Computed values

formula  system  method  remark  loss of lattice thermal conductivity (LTC) at 300 K [%]  300 K thermal resistivity rise due to defects [m K/kW]
wurtzite zinc(II) oxide  silver atom occupying a zinc lattice site, charge state -1, free-carrier scattering neglected, defect concentration 1 × 10²⁰ cm⁻³, directionally averaged  HSE06 (partly with r²SCAN force constants) + T-matrix and Boltzmann transport  the same calculation in r2SCAN missed its lab check on dopants that give free carriers; the defect's scattering is probably a little low  44  14
corundum-type gallia  aluminum in an interstitial position, charge state +3, free-carrier scattering neglected, defect concentration 1 × 10²⁰ cm⁻³, directionally averaged  HSE06 (partly with r²SCAN force constants) + T-matrix and Boltzmann transport  the same calculation in r2SCAN missed its lab check on dopants that give free carriers; the defect's scattering is probably a little low  25  23